Simulation summary

Compound; Case; Method; Remark; Result
vapor-phase exchange reaction of Si(CH3)3(N(CH3)2) with Si2H6 producing SiH(CH3)2(N(CH3)2) and CH3SiH2SiH3; -; transition-state theory with Eckart tunneling on ωB97M-V//ωB97X-D3(BJ); not checked against measurements; "log10 of the high-pressure-limit rate constant (cm³ molecule⁻¹ s⁻¹) at 100 °C -54.7; log10 of the high-pressure-limit rate constant (cm³ molecule⁻¹ s⁻¹) at 200 °C -46.5; log10 of the high-pressure-limit rate constant (cm³ molecule⁻¹ s⁻¹) at 300 °C -41.2; log10 of the high-pressure-limit rate constant (cm³ molecule⁻¹ s⁻¹) at 400 °C -37.4"
OH/H-terminated Si0.5Ge0.5(100) (OH on Si and H on Ge of each dimer, alternating sides along the row); "surface Ge atom (bonded to H, 2 Si and Ge; 1.6 Å below the surface's top heavy atom; one of 2 alike)"; r2SCAN ΔSCF on r2SCAN+rVV10 geometries; "one random arrangement of the alloy; a 3p hole stands in for the 3d one"; "Ge 3d5/2 ionization potential (IP, relative to vacuum, aligned to one experimental line) 33.48 eV; Ge 3d5/2 chemical shift referenced to the substrate's own Ge 3d5/2 line 0.17 eV; ΔBE_initial(Ge 3d5/2) vs. substrate peak -0.03 eV; final-state (screening) contribution to the Ge 3d5/2 binding energy shift from the substrate line 0.20 eV"
amorphous SiO2 with 4.1 Si-CH3 per nm²; "Hf atom (in Cl3Hf; bonded to 3 Cl, and to O of the surface) of reacted HfCl4 (split into Cl3Hf (on O) and Cl (on Si)), coverage 0.69 per nm²"; r2SCAN on r2SCAN+rVV10 geometries; "one small patch, and a learned potential made the glass; other products may be lower"; "ground-state q_Bader(Hf) 2.40 e; Bader charge on Hf in the core-hole state, including the charge of the hole 2.44 e; gain in QTAIM electron population of the adsorbate due to the core hole (exaggerates the charge transfer) 0.28"
gas-phase dissociative ionization e⁻ + SiH(OMe)3 → Si(OMe)3 + H⁺ + 2 e⁻; -; ωB97M-V//ωB97X-D3(BJ); not checked against measurements; thermochemical threshold at 0 K 17.62 eV
reaction Ni(Me-amd)2* + H* → Ni(Me-amd)* + HMe-amd* on Al/Ni-terminated NiAl(110); HMe-amd: N,N'-dimethylacetamidine, Me-amd: N,N'-dimethylacetamidinate; optB88-vdW//rev-vdW-DF2; "the same calculation in rev-vdW-DF2 missed its lab check; the saddle is only one stage's, and another may be higher; DFT didn't follow the whole path"; barrier height from the separately adsorbed reactants 1.24 eV
amorphous InGaZnO4 (a-InGaZnO4); "O atom (bonded to 1 In, 1 Ga and 1 Zn; 3.21 Å from the defect) at an O vacancy (charge 0; the missing O was bonded to 3 In; nearest metals In at 1.7 Å, In at 1.8 Å, In at 2.1 Å, Zn at 3.1 Å and In at 3.2 Å)"; DFT (r2SCAN); "such values missed their lab check; a learned potential made the glass"; "oxygen-17 quadrupolar coupling C_Q 4.56 MHz; η (EFG) 0.12"
electron-induced heterolytic dissociation FeI(CO)3 → FeI(CO)2⁻ + CO⁺ in the gas phase; -; ωB97M-V//ωB97X-D3(BJ); "not checked against measurements; the double hybrid and the other functionals disagree; a ground state's spin is unsure; spin-contaminated"; thermochemical threshold at 0 K 12.87 eV
H/O/TiN(111) with a full O layer on the next-layer N sites and an H:O ratio of 1:3, H sitting on O; dicarbonyl(cyclopentadienyl)(ethyl)ruthenium adsorbed, 0.93 nm² cell, gas at 10 Pa; transition-state theory on r2SCAN+rVV10; not checked against measurements; base-10 logarithm of the equilibrium fractional coverage of the intact adsorbate at 250 °C, without reactions -5.9